Computed values

optB86b-vdW run on PtAgSn₂ (P3̄m1), on the lattice of PtCuSn2 finished: near-Fermi-level density of states (DOS, window half-width ≈ 0.2 eV) = 0.388 states/eV per atom, Fermi-surface average of v_F = 8.633 10⁵ m/s